Relaxed structures from a DFT study of Zn on Ga's site at the perfect basal screw dislocation in GaN (P63mc)

They can include metastable forms and reference structures, such as a clean host or a free molecule. Learned potentials proposed many of the starting structures, and made any amorphous part.

The defect in the dipole's cell (Ga287N288Zn, charge -1), relaxed in r2SCAN:
576
Lattice="16.6421 -15.5336 1.5917 16.5744 15.5336 -1.592 0 0 12.7345" pbc="T T T"
N 23.267 7.442 -0.685
Ga 10.365 8.084 -0.628
N 12.205 7.448 -0.475
Ga 21.433 8.088 -0.515
N 21.433 10.044 -0.494
Ga 12.208 10.67 -0.489
N 21.426 4.878 -0.404
Ga 12.219 5.499 -0.417
N 17.736 7.458 -0.406
Ga 15.896 8.091 -0.398
N 15.898 10.04 -0.402
Ga 17.736 10.68 -0.397
N 15.903 4.864 -0.313
Ga 17.74 5.508 -0.322
N 17.733 12.63 -0.323
Ga 15.893 13.268 -0.3
N 12.203 2.26 -0.183
Ga 21.406 2.926 -0.245
N 17.72 2.275 -0.132
Ga 15.891 2.915 -0.144
N 15.927 -0.318 0.138
Ga 17.757 0.328 0.115
N 21.447 -0.319 0.205
Ga 12.24 0.315 0.182
N 3.862 2.275 0.207
Ga 29.732 2.904 0.171
N 17.769 -2.903 0.324
Ga 15.931 -2.268 0.3
Ga 23.261 0.359 0.275
N 12.246 -2.92 0.391
Ga 21.466 -2.267 0.418
N 10.429 -0.326 0.378
N 25.942 2.223 0.431
Ga 10.412 -2.273 0.534
N 23.301 -2.892 0.625
Ga 7.609 2.902 0.561
N 7.613 4.851 0.61
Ga 26.054 5.491 0.626
N 10.404 -5.5 0.655
Ga 23.311 -4.844 0.652
N 27.011 -5.502 0.937
Ga 6.699 -4.85 0.94
Ga 24.201 8.083 0.887
N 6.689 -2.893 0.965
Ga 24.214 2.896 1.045
N 24.214 4.857 0.99
Ga 9.443 5.489 0.964
N 9.431 7.441 0.95
Ga 27.019 -2.259 1.053
N 20.498 7.462 1.093
Ga 13.133 8.087 1.124
N 13.136 10.033 1.109
Ga 20.503 10.678 1.114
N 28.852 -2.923 1.202
Ga 4.853 -2.272 1.175
N 27.042 -0.324 1.205
N 9.392 2.246 1.243
N 13.146 4.858 1.199
Ga 20.503 5.511 1.189
N 14.973 7.452 1.193
Ga 18.661 8.095 1.178
N 18.662 10.045 1.187
Ga 14.973 10.677 1.191
Ga 6.644 0.348 1.318
N 18.662 4.873 1.276
Ga 14.981 5.502 1.266
N 14.973 12.624 1.277
Ga 18.656 13.268 1.277
N 4.838 -0.32 1.391
Ga 28.848 0.322 1.406
N 20.467 2.276 1.392
Ga 13.134 2.911 1.399
Ga 18.647 2.921 1.436
N 32.538 -0.318 1.456
Ga 1.146 0.329 1.481
N 14.966 2.27 1.463
N 15.012 -13.262 1.727
N 18.686 -0.315 1.732
Ga 15 0.321 1.712
Ga 20.514 0.341 1.748
Ga 18.679 -12.612 1.751
N 13.175 -0.324 1.789
N 28.813 2.265 1.771
Ga 4.794 2.925 1.839
N 18.7 -10.661 1.911
Ga 15.011 -10.035 1.919
N 15.009 -2.908 1.907
Ga 18.695 -2.265 1.908
Ga 26.975 2.907 1.932
N 13.185 -10.676 1.987
Ga 20.535 -10.021 1.997
N 15.012 -8.08 1.993
Ga 18.696 -7.439 2.008
N 18.7 -5.488 1.999
Ga 15.01 -4.859 1.994
N 20.531 -2.902 2.01
Ga 13.17 -2.275 1.955
N 24.289 -0.313 2.023
Ga 9.445 0.316 1.961
N 6.59 2.241 2.024
N 20.536 -8.073 2.094
Ga 13.169 -7.449 2.061
N 13.174 -5.496 2.078
Ga 20.54 -4.853 2.071
N 9.458 -8.077 2.245
N 9.462 -2.908 2.167
Ga 24.249 -2.25 2.23
N 26.994 4.855 2.188
Ga 6.664 5.489 2.191
Ga 24.236 -7.447 2.3
N 24.243 -5.494 2.267
Ga 9.472 -4.863 2.259
N 7.63 -5.49 2.51
Ga 26.081 -4.852 2.515
Ga 7.64 -2.259 2.547
N 23.265 7.446 2.502
N 26.071 -2.906 2.605
N 10.388 4.848 2.596
Ga 23.273 5.487 2.587
Ga 10.365 8.084 2.556
N 12.205 7.448 2.709
Ga 21.431 8.09 2.67
N 21.433 10.045 2.69
Ga 12.208 10.672 2.694
N 3.92 -2.902 2.766
Ga 29.775 -2.268 2.818
N 7.687 -0.314 2.758
Ga 26.052 0.341 2.792
N 23.189 2.242 2.774
Ga 10.377 2.905 2.833
N 21.426 4.878 2.782
Ga 12.219 5.499 2.766
N 17.736 7.458 2.777
Ga 15.896 8.092 2.785
N 15.898 10.041 2.782
Ga 17.737 10.681 2.787
Ga 21.402 2.925 2.947
N 15.903 4.864 2.871
Ga 17.741 5.508 2.861
N 17.733 12.631 2.861
Ga 15.892 13.268 2.885
N 2.078 -0.316 3.047
N 29.785 -0.322 2.987
Ga 3.9 0.339 3.032
N 12.203 2.261 3.001
Ga 15.892 2.915 3.04
Ga 31.606 0.324 3.064
N 17.722 2.275 3.051
N 17.762 -13.259 3.322
Ga 15.926 -12.618 3.327
N 15.928 -0.318 3.322
Ga 17.758 0.329 3.298
N 21.443 -0.32 3.39
Ga 12.24 0.315 3.366
N 3.862 2.275 3.391
Ga 29.74 2.913 3.368
N 15.942 -10.667 3.498
Ga 17.774 -10.025 3.508
N 17.769 -2.903 3.507
Ga 15.931 -2.268 3.483
Ga 23.254 0.352 3.466
N 26.001 2.255 3.549
N 21.465 -10.658 3.591
Ga 12.249 -10.04 3.598
N 17.774 -8.075 3.593
Ga 15.932 -7.444 3.584
N 15.936 -5.492 3.587
Ga 17.774 -4.853 3.582
N 12.246 -2.917 3.575
Ga 21.464 -2.269 3.602
N 10.429 -0.326 3.562
N 12.241 -8.082 3.66
Ga 21.466 -7.441 3.701
N 21.47 -5.49 3.679
Ga 12.244 -4.867 3.674
Ga 10.412 -2.272 3.717
Ga 7.61 2.902 3.744
Ga 10.398 -7.452 3.815
N 10.405 -5.495 3.841
Ga 23.31 -4.846 3.837
N 23.298 -2.895 3.81
N 7.613 4.851 3.793
Ga 26.053 5.486 3.814
N 23.303 -8.092 3.87
N 27.012 -5.5 4.121
Ga 6.7 -4.85 4.123
N 6.689 -2.893 4.149
Ga 9.444 5.489 4.147
N 9.431 7.441 4.134
Ga 24.202 8.082 4.071
Ga 27.018 -2.26 4.238
Ga 24.224 2.901 4.229
N 24.219 4.855 4.172
N 20.498 7.462 4.277
Ga 13.133 8.087 4.307
N 13.136 10.034 4.292
Ga 20.503 10.678 4.298
N 28.852 -2.918 4.384
Ga 4.853 -2.272 4.359
N 27.035 -0.32 4.386
N 9.393 2.246 4.427
N 13.146 4.858 4.382
Ga 14.981 5.503 4.449
Ga 20.502 5.511 4.374
N 14.973 7.452 4.377
Ga 18.66 8.095 4.362
N 18.662 10.046 4.37
Ga 14.973 10.677 4.375
Ga 6.644 0.348 4.502
N 18.662 4.873 4.46
N 14.973 12.625 4.461
Ga 18.656 13.268 4.461
N 4.838 -0.32 4.574
N 32.537 -0.317 4.639
Ga 28.844 0.322 4.592
N 14.966 2.27 4.646
N 20.466 2.275 4.579
Ga 13.134 2.911 4.582
Ga 18.646 2.921 4.622
Ga 1.146 0.329 4.664
N 15.005 -13.262 4.905
Ga 18.68 -12.612 4.934
N 18.684 -0.316 4.916
Ga 15 0.321 4.896
Ga 20.511 0.34 4.933
N 13.175 -0.324 4.973
N 28.819 2.266 4.955
Ga 4.795 2.926 5.022
N 18.7 -10.661 5.094
Ga 15.014 -10.032 5.102
N 15.009 -2.909 5.091
Ga 13.171 -2.274 5.139
Ga 18.694 -2.265 5.091
Ga 9.445 0.316 5.145
Ga 26.989 2.909 5.127
N 13.183 -10.672 5.169
Ga 20.535 -10.021 5.181
N 15.011 -8.079 5.176
Ga 13.167 -7.45 5.244
Ga 18.696 -7.438 5.191
N 18.699 -5.488 5.182
Ga 15.01 -4.86 5.177
N 20.53 -2.903 5.194
N 24.289 -0.313 5.204
N 6.591 2.241 5.208
N 20.536 -8.073 5.278
N 13.173 -5.498 5.26
Ga 20.54 -4.853 5.255
N 9.463 -8.089 5.422
Ga 9.472 -4.859 5.444
N 9.462 -2.906 5.351
Ga 24.248 -2.253 5.413
N 26.999 4.856 5.368
Ga 6.664 5.489 5.375
Ga 24.236 -7.448 5.484
N 24.243 -5.496 5.45
N 7.633 -5.493 5.694
Ga 26.08 -4.853 5.699
Ga 7.639 -2.259 5.731
N 23.267 7.442 5.685
Ga 10.364 8.084 5.74
N 26.071 -2.907 5.789
N 10.388 4.849 5.78
Ga 23.276 5.483 5.775
N 7.687 -0.313 5.942
Ga 12.219 5.499 5.95
N 12.205 7.448 5.892
Ga 21.432 8.089 5.854
N 21.434 10.044 5.873
Ga 12.208 10.671 5.878
N 3.92 -2.902 5.95
Ga 29.774 -2.268 6.004
Ga 26.054 0.33 5.988
N 23.201 2.242 5.955
Ga 10.377 2.906 6.016
N 21.429 4.876 5.965
Ga 17.74 5.508 6.045
N 17.735 7.458 5.961
Ga 15.896 8.092 5.969
N 15.898 10.041 5.965
Ga 17.736 10.681 5.971
N 17.733 12.631 6.044
Ga 21.409 2.923 6.131
N 15.902 4.864 6.054
Ga 15.893 13.268 6.069
N 2.078 -0.316 6.23
N 29.782 -0.322 6.169
Ga 3.901 0.339 6.215
Ga 31.604 0.324 6.248
N 12.203 2.261 6.184
N 17.72 2.275 6.234
Ga 15.891 2.915 6.223
N 17.76 -13.258 6.503
Ga 15.925 -12.618 6.511
N 15.927 -0.318 6.505
Ga 12.24 0.315 6.549
Ga 17.757 0.328 6.482
N 21.442 -0.32 6.572
N 3.863 2.275 6.574
Ga 29.743 2.912 6.561
N 15.941 -10.667 6.681
Ga 17.774 -10.025 6.692
N 17.769 -2.903 6.691
Ga 15.93 -2.268 6.667
N 10.43 -0.326 6.746
Ga 23.255 0.347 6.653
N 26.009 2.248 6.702
N 21.465 -10.658 6.774
Ga 12.254 -10.035 6.786
N 12.242 -8.081 6.844
N 17.774 -8.075 6.776
Ga 15.932 -7.443 6.768
N 15.936 -5.492 6.771
Ga 17.774 -4.853 6.766
N 12.246 -2.919 6.758
Ga 21.463 -2.269 6.785
Ga 21.466 -7.442 6.884
N 21.47 -5.491 6.863
Ga 12.244 -4.868 6.857
Ga 10.413 -2.271 6.901
Ga 7.609 2.902 6.928
Ga 10.398 -7.455 6.999
N 10.404 -5.499 7.023
Ga 23.309 -4.849 7.02
N 23.296 -2.899 6.991
N 7.613 4.851 6.977
Ga 26.055 5.484 7.005
N 23.303 -8.092 7.054
N 27.011 -5.501 7.305
Ga 6.7 -4.851 7.307
N 6.689 -2.894 7.333
Ga 9.443 5.489 7.331
N 9.431 7.44 7.317
Ga 24.203 8.08 7.255
Ga 27.018 -2.264 7.425
Ga 24.233 2.891 7.424
N 24.223 4.848 7.355
Ga 4.853 -2.272 7.542
N 20.498 7.461 7.46
Ga 13.133 8.087 7.492
Ga 18.66 8.095 7.545
N 13.136 10.033 7.476
Ga 20.503 10.678 7.481
N 28.852 -2.92 7.568
N 27.034 -0.328 7.573
N 9.392 2.246 7.61
N 13.145 4.858 7.566
N 18.661 4.873 7.643
Ga 14.981 5.503 7.633
Ga 20.502 5.511 7.558
N 14.973 7.452 7.56
N 18.662 10.045 7.554
Ga 14.973 10.676 7.559
N 14.974 12.623 7.644
Ga 18.656 13.268 7.644
Ga 6.644 0.349 7.686
N 4.838 -0.32 7.758
N 32.537 -0.318 7.821
Ga 1.146 0.329 7.847
Ga 28.843 0.321 7.78
N 14.966 2.27 7.83
N 20.463 2.275 7.759
Ga 13.134 2.911 7.766
Ga 18.645 2.921 7.803
N 15.007 -13.262 8.087
Ga 18.681 -12.612 8.116
N 18.684 -0.316 8.099
Ga 15 0.321 8.08
Ga 20.512 0.34 8.117
N 28.82 2.263 8.137
N 13.175 -0.324 8.156
Ga 4.794 2.925 8.206
N 18.7 -10.661 8.277
Ga 15.015 -10.031 8.287
N 15.009 -2.909 8.274
Ga 13.171 -2.274 8.323
Ga 18.694 -2.265 8.275
Ga 9.445 0.316 8.329
Ga 26.987 2.901 8.323
N 13.184 -10.671 8.353
Ga 20.535 -10.021 8.365
N 15.011 -8.078 8.359
Ga 13.168 -7.45 8.43
Ga 18.696 -7.438 8.375
N 13.173 -5.498 8.443
N 18.699 -5.488 8.366
Ga 15.01 -4.86 8.361
Ga 20.54 -4.853 8.439
N 20.53 -2.902 8.378
N 24.277 -0.322 8.378
N 6.59 2.241 8.392
N 20.536 -8.073 8.462
N 9.462 -2.907 8.534
N 9.464 -8.091 8.604
N 24.242 -5.495 8.635
Ga 9.472 -4.86 8.627
Ga 24.245 -2.255 8.595
N 26.999 4.852 8.553
Ga 6.664 5.489 8.559
Ga 24.236 -7.447 8.668
N 7.633 -5.494 8.877
Ga 26.08 -4.853 8.884
Ga 7.639 -2.259 8.914
N 23.266 7.441 8.867
Ga 10.365 8.084 8.923
N 26.069 -2.907 8.975
N 10.388 4.848 8.963
Ga 23.278 5.481 8.959
Ga 21.432 8.088 9.037
N 3.92 -2.902 9.133
N 7.687 -0.313 9.125
N 23.183 2.242 9.132
N 21.427 4.878 9.147
Ga 12.219 5.499 9.134
N 12.205 7.448 9.076
N 17.735 7.458 9.144
N 15.898 10.04 9.149
N 21.434 10.044 9.056
Ga 12.208 10.671 9.062
Ga 29.775 -2.269 9.188
Ga 26.046 0.33 9.172
Ga 10.377 2.906 9.2
N 15.902 4.864 9.238
Ga 17.74 5.508 9.228
Ga 15.896 8.091 9.152
Ga 17.736 10.681 9.154
N 17.733 12.631 9.228
N 29.786 -0.329 9.35
Ga 21.402 2.925 9.313
Ga 15.892 13.268 9.252
N 2.077 -0.316 9.414
Ga 3.9 0.339 9.399
Ga 31.604 0.327 9.431
N 12.203 2.26 9.368
N 17.719 2.275 9.417
Ga 15.891 2.915 9.407
N 17.764 -13.258 9.685
Ga 15.93 -12.617 9.694
N 15.927 -0.318 9.689
Ga 12.24 0.315 9.733
Ga 17.757 0.328 9.666
N 21.443 -0.319 9.757
Ga 23.256 0.356 9.829
N 25.962 2.205 9.817
N 3.862 2.274 9.758
Ga 29.745 2.908 9.753
N 15.942 -10.666 9.864
Ga 17.774 -10.025 9.876
Ga 17.774 -4.853 9.949
N 12.246 -2.918 9.941
N 17.769 -2.903 9.875
Ga 15.931 -2.268 9.851
N 10.429 -0.326 9.929
N 21.465 -10.658 9.958
Ga 12.253 -10.039 9.975
N 12.241 -8.081 10.028
N 17.775 -8.074 9.96
Ga 15.932 -7.443 9.952
N 15.936 -5.491 9.954
N 21.47 -5.49 10.047
Ga 12.244 -4.868 10.041
Ga 21.465 -2.267 9.97
Ga 21.467 -7.441 10.068
Ga 10.412 -2.272 10.085
Ga 7.609 2.902 10.112
N 23.303 -8.092 10.238
Ga 10.398 -7.454 10.183
N 10.405 -5.497 10.205
Ga 23.31 -4.845 10.205
N 23.298 -2.895 10.18
N 7.613 4.851 10.161
Ga 26.063 5.482 10.202
Ga 24.203 8.082 10.437
N 27.012 -5.502 10.488
Ga 6.7 -4.851 10.491
N 6.689 -2.894 10.516
N 24.223 4.847 10.535
Ga 9.443 5.489 10.515
N 9.431 7.44 10.501
Ga 27.02 -2.254 10.611
Ga 24.259 2.892 10.578
N 20.497 7.462 10.643
Ga 4.853 -2.272 10.726
N 13.146 4.858 10.75
Ga 20.502 5.512 10.74
N 14.973 7.452 10.744
Ga 13.133 8.087 10.675
Ga 18.66 8.095 10.729
N 13.136 10.033 10.659
N 18.662 10.045 10.737
Ga 14.973 10.676 10.742
Ga 20.503 10.678 10.665
N 28.853 -2.921 10.752
N 27.04 -0.321 10.762
N 9.392 2.246 10.794
N 18.661 4.873 10.826
Ga 14.981 5.502 10.816
N 14.975 12.621 10.828
Ga 18.656 13.268 10.828
N 4.838 -0.32 10.941
Ga 6.644 0.348 10.869
N 20.459 2.275 10.942
N 32.536 -0.318 11.006
Ga 1.145 0.329 11.032
Ga 28.851 0.333 10.962
N 14.966 2.27 11.014
Ga 13.134 2.911 10.95
Ga 18.643 2.922 10.987
N 15.018 -13.261 11.264
Ga 18.679 -12.612 11.301
N 13.175 -0.324 11.34
N 18.684 -0.316 11.283
Ga 15 0.321 11.263
Ga 20.512 0.341 11.3
N 28.871 2.239 11.311
Ga 4.794 2.925 11.39
N 13.183 -10.67 11.54
N 18.7 -10.661 11.461
Ga 15.011 -10.033 11.472
Ga 20.535 -10.021 11.549
N 15.013 -8.078 11.543
N 18.699 -5.488 11.55
Ga 15.01 -4.86 11.545
N 15.009 -2.909 11.458
Ga 13.17 -2.275 11.507
Ga 18.694 -2.265 11.459
Ga 9.445 0.316 11.512
Zn 26.987 2.91 11.495
N 20.536 -8.073 11.645
Ga 13.169 -7.449 11.614
Ga 18.696 -7.438 11.559
N 13.174 -5.496 11.626
Ga 20.54 -4.852 11.622
N 20.53 -2.902 11.562
N 24.295 -0.305 11.564
N 6.59 2.241 11.575
N 9.462 -2.908 11.718
Ga 6.664 5.489 11.742
N 9.46 -8.081 11.782
N 24.243 -5.496 11.818
Ga 9.472 -4.863 11.812
Ga 24.254 -2.243 11.779
N 26.992 4.917 11.756
Ga 24.236 -7.447 11.851
N 7.631 -5.492 12.061
Ga 26.08 -4.853 12.066
Ga 7.64 -2.259 12.098
N 10.388 4.848 12.147
Ga 23.278 5.479 12.138
N 26.071 -2.909 12.158
N 3.92 -2.902 12.317
N 7.687 -0.314 12.309
N 23.189 2.242 12.306
Ga 29.776 -2.271 12.372
Ga 26.065 0.376 12.357
Ga 10.377 2.905 12.384
N 29.788 -0.334 12.543
N 2.077 -0.316 12.598
Ga 3.9 0.339 12.582
Ga 31.603 0.326 12.616
N 17.761 -13.259 12.871
Ga 15.923 -12.621 12.879
N 15.942 -10.669 13.049
N 21.465 -10.658 13.142
Ga 17.773 -10.026 13.059
N 17.774 -8.075 13.144
Ga 15.931 -7.444 13.135
N 15.936 -5.492 13.138
Ga 17.773 -4.853 13.133
Ga 12.236 -10.038 13.16
N 12.248 -8.072 13.212
N 21.471 -5.489 13.23
Ga 12.243 -4.871 13.225
Ga 21.467 -7.441 13.252
N 23.303 -8.092 13.422
Ga 10.398 -7.464 13.366
